Calculated properties

Task: estimate the r²SCAN+U result for NbO₄Pu [C2/c, No. 15].
Answer: E_hull 0.0 meV atom⁻¹ and density ρ 8.37 g/cm3
As measured, it has a density of 8.29 g/cm³ (monoclinic).

Q: What does r²SCAN+rVV10 give for C19H12INO [P21]?
A: The average QTAIM charge of C is 0.01 e, the average QTAIM charge of H is 0.08 e, the average QTAIM charge of O is -0.61 e, the average QTAIM charge of N is -0.67 e and the average QTAIM charge of I is 0.11 e.

Q: What does r2SCAN give for GaLi₂ [Cmcm, No. 63]?
A: The reflectivity for light of wavelength 450 nm is 43 %, the reflectivity for light of wavelength 550 nm is 42 %, the reflectivity for light of wavelength 633 nm is 42 % and the reflectivity for light of wavelength 650 nm is 41 %.

Q: What does r2SCAN give for Cr₈CuFe₃S₁₆ [P4̄m2, No. 115]?
A: The magnetisation μ0M is 0.26 T and the spin polarisation at the Fermi level is 100 %.

Task: estimate the r²SCAN+U result for YNi2SbO6 [R3].
Answer: effective density of states for holes at T = 300 K 1.3e+21 per cm³, valence-band separation Ev1 − Ev2 within the VBM spin channel 0.00 eV and depth of the opposite-spin valence-band top below the VBM 0.09 eV

Task: estimate the r²SCAN+U result for CaCuO₂ [C2/m, No. 12].
Answer: Vzz at the Ca nucleus -3.06 ×10²¹ V/m², η of the EFG at Ca 0.74, magnitude of the Ca quadrupole coupling constant 3.02 MHz, highest NQR transition frequency for Ca 0.610 MHz, Vzz at the Cu nucleus -9.08 ×10²¹ V/m² and η of the EFG at Cu 0.31

Task: estimate the r²SCAN+rVV10 shifted to the HSE06 gap result for OPoZr [P4/nmm, No. 129].
Answer: n(0) 3.48, clamped-ion dielectric permittivity ε(∞) 12.1, refractive index at 589 nm 3.89, optical birefringence (λ → ∞) 0.731, birefringence at 589 nm 0.555 and photon energy at which the direct absorption coefficient reaches 1 μm⁻¹ 1.34 eV

Task: estimate the r2SCAN result for Ba2Pd6InAl [C2/m].
Answer: average QTAIM charge of Ba 1.32 e, average QTAIM charge of Pd -0.78 e, average QTAIM charge of In 0.35 e and average QTAIM charge of Al 1.68 e

Task: estimate the r2SCAN result for Sc4GaC2As [P-6m2].
Answer: reflectivity for light of wavelength 450 nm 44 %, reflectivity for light of wavelength 550 nm 52 %, reflectivity for light of wavelength 633 nm 55 % and reflectivity for light of wavelength 650 nm 56 %

Q: What does r2SCAN give for Al₃C₃Ta₂Ti₄ [C2/c, No. 15]?
A: The E_form is -0.76 eV per atom.

Q: What does r2SCAN give for BRh₆Sc₂ [Fm3̄m, No. 225]?
A: The bulk modulus is 214 GPa.

Q: What does HSE06 give for pyrite-type IrO₂?
A: The maximum absolute site-projected moment within Ir spheres is 0.44 μ_B and the maximum absolute site-projected moment within O spheres is 0.20 μ_B.